Simulation summary

formula  space group  theory  result
triclinic TiAlCa₂Si₂O₉F  P1, #1  r2SCAN  pressure derivative of the band gap 20.4 meV/GPa; calculated dE_g/d ln V -2.59 eV; calculated volume deformation potential of the minimum direct band gap -2.70 eV; bulk modulus under hydrostatic loading 127 GPa
monoclinic BaPdS₂O₈  C2/m, #12  r2SCAN  pressure derivative of the band gap -19.9 meV/GPa; calculated dE_g/d ln V 0.42 eV; calculated volume deformation potential of the minimum direct band gap 0.41 eV; bulk modulus under hydrostatic loading 21.2 GPa
monoclinic ThTe₂I₂  C2/m, #12  r2SCAN+rVV10  pressure derivative of the band gap -243 meV/GPa; calculated dE_g/d ln V 3.72 eV; calculated volume deformation potential of the minimum direct band gap 3.35 eV; bulk modulus under hydrostatic loading 15.3 GPa
rhombohedral Ba₃VB₃O₉  R-3, #148  r2SCAN+U  pressure derivative of the band gap -0.9 meV/GPa; calculated dE_g/d ln V 0.08 eV; calculated volume deformation potential of the minimum direct band gap -0.05 eV; fractional change in magnetic moment per fractional change in volume 0.05; bulk modulus under hydrostatic loading 91.4 GPa
tetragonal Ag₂SrF₈  I-4, #82  r2SCAN  pressure derivative of the band gap -16.9 meV/GPa; calculated dE_g/d ln V 0.55 eV; calculated volume deformation potential of the minimum direct band gap 0.55 eV; bulk modulus under hydrostatic loading 32.8 GPa
monoclinic NbCoLaCaO₆  Pc, #7  r2SCAN+U  pressure derivative of the band gap -19.6 meV/GPa; calculated dE_g/d ln V 3.10 eV; calculated volume deformation potential of the minimum direct band gap 3.17 eV; fractional change in magnetic moment per fractional change in volume 0.01; bulk modulus under hydrostatic loading 158 GPa
Ba2IrO4  P4/mmm  r2SCAN  pressure derivative of the band gap -21.7 meV/GPa; calculated dE_g/d ln V 1.36 eV; calculated volume deformation potential of the minimum direct band gap 1.22 eV; fractional change in magnetic moment per fractional change in volume 0.09; bulk modulus under hydrostatic loading 62.8 GPa
C11H8Cl2N2OZn  C2/c  r2SCAN+rVV10  pressure derivative of the band gap -105 meV/GPa; calculated dE_g/d ln V 1.38 eV; calculated volume deformation potential of the minimum direct band gap 1.38 eV; bulk modulus under hydrostatic loading 13.1 GPa